DFT results

La4Ni4As2SbP (Imm2, no. 44)
functional: vdW-DF2
remark: doubtful: the cell and its end members may not have kept one structure
ΔH_mix relative to La2Ni2AsP (P-6m2) and La2Ni2AsSb (P-6m2): -2.458 meV atom⁻¹